DFT-r2SCAN gives WTi3O8 (space group C2/m, no. 12) (+2% (001) biaxial strain) a maximum local spin moment of 1.002 μB, an E_strain of 7.151 meV atom⁻¹ and a mean biaxial stress (tension positive) of 5.806 GPa.